Simulation summary

r2SCAN+rVV10 gives Cs10MoAs14O3SI2 (P1) a volume of 36.4 Å³ per atom.

r2SCAN+rVV10 gives CuAl2SbO6 (Pnnm) a volume of 10.1 Å³ per atom.

r²SCAN predicts that InTiN2 (P3) has a volume of 12.8 Å³ per atom.

r²SCAN gives orthorhombic HfGe3 (Pmma, no. 51) a volume of 19.0 Å³ per atom.

r2SCAN+U predicts that trigonal MnOs2O6 (P-31m, no. 162) has a volume of 11.3 Å³ per atom.

r²SCAN gives orthorhombic MgAl2SiO6 (Cmcm, no. 63) a volume of 9.3 Å³ per atom.

r2SCAN+U predicts that orthorhombic Tb2CuO4 (Cmce, no. 64) has a volume of 12.6 Å³ per atom.

r2SCAN+rVV10 gives Zn2Nb2Te5 (Cm) a volume of 26.9 Å³ per atom.

r²SCAN predicts that Sr2TiReO6 (P4/mcc) has a volume of 12.2 Å³ per atom.

r2SCAN+rVV10 predicts that monoclinic Sr2SnC3 (C2/m, no. 12) has a volume of 22.2 Å³ per atom.

r²SCAN gives trigonal Mg22Si25 (P-3, no. 147) (NSP calculation) a volume of 20.3 Å³ per atom.

HSEsol predicts that Li4SnTe4 (Cmcm) has a volume of 28.8 Å³ per atom.